hcp Ru(0001) / 7.2 O atoms per nm² / CsCl-type RuAl(110) junction, stacking listed from the bottom, 15:8 coincidence supercell, up to 2% strain, close-packed rows aligned
functional: r²SCAN
remark: an idealized interface; a lower structure may exist
mean Bader net charge q of the O atoms in the interfacial layer: -1.65 e
closest O-Al approach: 1.78 Å
closest O-Ru approach: 2.05 Å

the Ti-terminated C49 TiSi2(010) / 8 O atoms per nm² / Si2-terminated C49 TiSi2(010) junction, listed from the bottom up, close-packed rows parallel
functional: r²SCAN
remark: an idealized interface; a lower structure may exist
mean Bader net charge q of the O atoms in the interfacial layer: -1.45 e
closest O-Si approach: 1.67 Å
closest O-Ti approach: 1.89 Å

the fcc Ir(111) / 6.9 O atoms per nm² / fcc Ir(111) junction, listed from the bottom up, close-packed rows parallel, the two leads aligned
functional: r²SCAN
remark: an idealized interface
mean Bader net charge q of the O atoms in the interfacial layer: -0.84 e
closest O-Ir approach: 1.94 Å

Rh2Si-terminated MnP-type RhSi(101) / 2.6 O atoms per nm² / Rh2Si-terminated MnP-type RhSi(101) junction, layers listed bottom to top, parallel close-packed rows, the two electrodes aligned
functional: r²SCAN
remark: an idealized interface; a lower structure may exist
mean Bader net charge q of the O atoms in the interfacial layer: -1.60 e
closest O-Si approach: 1.69 Å
closest O-Rh approach: 2.12 Å

the hcp Ru(0001) / about 4 Å of melt-quenched TiO / hcp Ru(0001) junction, the lowest in energy of 3 small samples, listed from the bottom up, close-packed rows parallel
functional: r²SCAN
remark: a learned potential made the glass
mean Bader net charge q of the O atoms in the interfacial layer: -1.26 e
mean Bader net charge q of the Ti atoms in the interfacial layer: 1.82 e

bcc molybdenum (110) junction with an approximately 7 Å thick melt-quenched MoO3 film at the interface, lowest-energy of 3 small samples, layers listed bottom to top, close-packed rows parallel
functional: r²SCAN
remark: a learned potential made the glass; the film has reacted with the leads
mean Bader net charge q of the O atoms in the interfacial layer: -1.15 e
mean Bader net charge q of the Mo atoms in the interfacial layer: 1.99 e

bcc molybdenum (110) junction with an approximately 4 Å thick melt-quenched Mo2O5 film at the interface, lowest-energy of 3 small samples, layers listed bottom to top, close-packed rows parallel
functional: r²SCAN
remark: a learned potential made the glass; the film has reacted with the leads
mean Bader net charge q of the O atoms in the interfacial layer: -1.17 e
mean Bader net charge q of the Mo atoms in the interfacial layer: 1.27 e

two FeB-type TiSi(010) electrodes joined by 7.7 O atoms per nm², stack order bottom → top, close-packed rows ∥
functional: r²SCAN
remark: an idealized interface
mean Bader net charge q of the O atoms in the interfacial layer: -1.36 e
closest O-Si approach: 1.69 Å
closest O-Ti approach: 1.92 Å